Calculated properties

According to HSE06 on r2SCAN geometries, an In atom (neighbours O at 2.09, 2.10, 2.14, 2.21 and 2.22 Å; nearest metal Ga at 2.99 Å; 3.76 Å from the defect) at an O vacancy with one H 3.1 Å away (charge 0; as H on metal; the missing O was bonded to 1 In, 1 Ga and 1 Zn; the metals nearest to the vacant site are In at 1.7 Å, Zn at 2.2 Å, Zn at 3.2 Å, In at 3.4 Å and Ga at 3.4 Å) in low-density amorphous structure of InGaZnO₄ at 4.75 grams per cubic centimetre (remark: a learned potential made the glass; this form is never the stable one in HSE06) has a net s spin on the atom (in its PAW sphere) of 0.004 electrons, a net p spin on the atom (in its PAW sphere) of 0.002 electrons and a net d spin on the atom (in its PAW sphere) of 0.000 electrons.